At the rev-vdW-DF2 level, the decomposition of surface-bound BHF2 to surface-bound BF2 and hydrogen adatom on Mo(321) shows a d(B–H) at the transition state for the bond being cleaved of 1.77 Å, an imaginary frequency of the transition state (magnitude, rigid slab) of 699 cm^-1, a q_Bader(ads) at the TS of -0.75 e and a ZPE correction to Ea,fwd of -0.08 eV.

According to rev-vdW-DF2, the reaction BH2* → BH* + H* on Rh(211) has a d(B–H) at the transition state for the bond being cleaved of 1.61 Å, an imaginary frequency of the transition state (magnitude, rigid slab) of 246 cm^-1, a q_Bader(ads) at the TS of -0.01 e and a ZPE correction to Ea,fwd of -0.01 eV.